{"compound": "Np", "space_group": "P4/nmm", "system": "Y substituting for Np (site 2 of 2), 1 in 32", "method": "r2SCAN", "density of states N(E) averaged over approximately EF ± 0.4 eV [states/eV per atom]": 2.338}
{"compound": "Ta4CoRu7Al4", "space_group": "P-43m, No. 215", "method": "r2SCAN", "density of states N(E) averaged over approximately EF ± 0.4 eV [states/eV per atom]": 0.102, "spin polarization around the Fermi energy [%]": 70.22, "largest local magnetic moment (spin contribution) [μ_B]": 1.285, "alloy formation enthalpy from the Fm-3m parent compounds TaCo2Al and TaRu2Al [meV/atom]": 19.48}
{"compound": "ordered W0.75Mo0.25Si2", "space_group": "P4/mmm, No. 123", "system": "neutral antisite Mo on the W sublattice (Mo(W)) (site 2 of 2), 48-atom simulation cell", "method": "r2SCAN+SOC", "density of states N(E) averaged over approximately EF ± 0.4 eV [states/eV per atom]": 0.102}
{"compound": "Sr3HfAl2O9", "space_group": "P-3m1", "method": "PBEsol", "density of states N(E) averaged over approximately EF ± 0.4 eV [states/eV per atom]": 0.587}
{"compound": "WMoRuIr", "space_group": "Pmmm, No. 47", "system": "neutral antisite Ru on the Mo sublattice (Ru(Mo)), 32-atom simulation cell", "method": "PBEsol", "density of states N(E) averaged over approximately EF ± 0.4 eV [states/eV per atom]": 0.766}
{"compound": "MnPdNiAu", "space_group": "I-4m2, No. 119", "method": "AM05", "density of states N(E) averaged over approximately EF ± 0.4 eV [states/eV per atom]": 0.938, "largest local magnetic moment (spin contribution) [μ_B]": 3.622}
{"compound": "Fe8Al", "space_group": "I4/mmm, No. 139", "method": "HSEsol", "density of states N(E) averaged over approximately EF ± 0.4 eV [states/eV per atom]": 0.387, "spin polarization around the Fermi energy [%]": -47.20, "largest local magnetic moment (spin contribution) [μ_B]": 2.978}
{"compound": "La3Y3ScSe8", "space_group": "R-3m", "system": "neutral Se vacancy (5-fold site), 30-atom cell", "method": "r2SCAN+SOC", "density of states N(E) averaged over approximately EF ± 0.4 eV [states/eV per atom]": 0.505}
{"compound": "Ti4Nb4Rh", "space_group": "I4/mmm, No. 139", "system": "vanadium substitutional on Nb, 1 of 12 replaced", "method": "SOGGA", "density of states N(E) averaged over approximately EF ± 0.4 eV [states/eV per atom]": 1.370}
{"compound": "TiMo3S2Te6", "space_group": "P3m1, No. 156", "system": "Bi substitutional on Te (Bi(Te)) (site 1 of 6), 1 of 24 replaced", "method": "r2SCAN+rVV10", "density of states N(E) averaged over approximately EF ± 0.4 eV [states/eV per atom]": 0.276}
{"compound": "Ir3Ni3GeSi5", "space_group": "Pmm2, No. 25", "method": "LDA", "density of states N(E) averaged over approximately EF ± 0.4 eV [states/eV per atom]": 0.315}
{"compound": "IrRh5Pt4", "space_group": "P4/mmm, No. 123", "system": "Au substitutional on Rh (Au(Rh)) (site 1 of 3), doped with 5% gold", "method": "BEEF-vdW", "density of states N(E) averaged over approximately EF ± 0.4 eV [states/eV per atom]": 1.597}